1. ZnInAsTe (#160): HSE06 calculated Eg (direct) 0.94 eV
2. Zr₂₄BeAl₆N₁₂ (#38), without spin polarization: r2SCAN average volume per atom 15.7 Å³ per atom
3. ScRuZn₂ (#139), neutral vacant Sc site, Sc-rich chemical potentials: r2SCAN formation energy E_f 3.01 eV
4. Ca₆HfO₈ (#225), temperature: 300: Boltzmann equation in PET-MAD, on a structure that the potential relaxed and DFT didn't coherence (tunnelling) conductivity normalised to total κL at room temperature (BTE, MLIP force constants) 5.18 %, relative weight of the four-phonon channel in the scattering of phonons that carry heat, from MLIP-based Boltzmann transport at room temperature 3.3 %, thermal-conductivity-weighted median phonon mean free path at room temperature from the BTE with a machine-learning interatomic potential 45.6 nm, a-axis lattice thermal conductivity at room temperature (BTE, machine-learned potential) 7.64 W/(m K), κph,b (300 K, MLIP + BTE) 7.64 W/(m K), MLIP-based BTE lattice thermal conductivity along c at room temperature 7.64 W/(m K)